Computed values

formula; symmetry; case; method; surface energy [J/m2]
Sr₂AsCl; R-3m; (10-17) slab; r2SCAN+rVV10; 0.5